formula  symmetry  functional  remark  mixing energy relative to In$_4$PSb$_3$ and Ga$_4$PSb$_3$ in the Cm structure [meV/atom]
In3GaPSb3  Cm  DFT-PBE  doubtful: it includes the strain energy of another functional's geometry  34.81
In$_2$Ga$_2$PSb$_3$  Cm  DFT-PBEsol  -  21.96
InGa$_3$PSb$_3$  Cm  DFT-PBE  doubtful: it includes the strain energy of another functional's geometry  27.29